Simulation summary

Compound & Symmetry & Theory & Volume [Å³ per atom] \\
\hline
Ni3Ga3Ge4 & Im-3m & r2SCAN & 15 \\